Calculated properties

According to BEEF-vdW, In1 Pt1 Rh1 Sc1 [#216] has a mean density of states in a window of roughly ±0.2 eV centred on E_F of 0.766 states/eV per atom and a mean carrier speed at the Fermi energy of 4.500 10⁵ m/s.
At the optPBE-vdW level, Ga1 P3 [#166] shows a mean density of states in a window of roughly ±0.2 eV centred on E_F of 0.159 states/eV per atom.
According to DFT (LDA), Ca1 Ga3 La2 [#123] (under uniaxial strain of -1.2% in the [001] direction) has a mean density of states in a window of roughly ±0.2 eV centred on E_F of 0.781 states/eV per atom.
According to AM05, F6 Hg1 K1 Li1 [#149] has a mean density of states in a window of roughly ±0.2 eV centred on E_F of 1.132 states/eV per atom.
At the AM05 level, B1 In2 Ir2 [#71] (at p = 3 GPa) shows a mean density of states in a window of roughly ±0.2 eV centred on E_F of 0.319 states/eV per atom.
According to rev-vdW-DF2, In2 Y1 Zr1 [#225] has a mean density of states in a window of roughly ±0.2 eV centred on E_F of 1.251 states/eV per atom and a mean carrier speed at the Fermi energy of 2.789 10⁵ m/s.
According to DFT-PBEsol, FeHfF6 [R-3m] (remark: doubtful: two programs disagree under PBEsol) has a mean density of states in a window of roughly ±0.2 eV centred on E_F of 0.815 states/eV per atom.
At the DFT-r2SCAN level, Mo2 V3 [#166] shows a mean density of states in a window of roughly ±0.2 eV centred on E_F of 0.814 states/eV per atom, a direction-averaged ω_p of 5.509 eV, an intraband plasma energy for polarisation parallel to the c axis of 5.655 eV, an orientationally averaged ρλ figure of merit of 8.109 10⁻¹⁶ Ω m², a resistivity–mean free path product in the basal plane of 7.829 10⁻¹⁶ Ω m² and a ρλ along the c-axis of 8.735 10⁻¹⁶ Ω m².